r2SCAN on r2SCAN+rVV10 geometries predicts that a B atom (in BCl2; bonded to 2 Cl, and to O of the surface) of reacted BCl3 (split into BCl2 (on O) and Cl (on Al)) on amorphous Al2O3 with 7.2 F per nm² (coverage 0.90 per nm²) (remark: one small patch, and a learned potential made the glass; the surface is metastable, as it has a lower form; other products may be lower) has a Bader charge on B in the ground state of 2.18 e, a Bader charge of B with the core hole (hole charge included) of 1.24 e and a core-hole-induced increase in the adsorbate's Bader electron count (overestimates CT) of 0.48.